Calculated properties

the gas-phase dissociative ionization e⁻ + GaCl2(StBu) → GaCl(StBu)⁺ + Cl + 2 e⁻ was studied in B2GP-PLYP-D3(BJ)//ωB97X-D3(BJ) (remark: not checked against measurements), where its thermodynamic threshold (T = 0 K) equals 11.17 eV.